Simulation summary

r2SCAN+D3(BJ)-ATM gives a substitutional Cu impurity at the Zn site in ZnAl₂O₄ spinel [Fd3̄m] (1 in 8) (remark: doubtful: the run may have ended in a false, metastable or unconverged electronic or spin state) a theoretical largest eigenvalue gap in the neighborhood of the Fermi level of 3.700 eV and a theoretical energy separation between the highest filled and lowest empty states of 0.000 eV.